Simulation summary

Within HSE06, BiTiBaNaO6 [F-43m] is found to have a theoretical band gap of 1.94 eV.
PbCdSTe [R3m] was studied in HSE06, where its theoretical band gap equals 0.74 eV.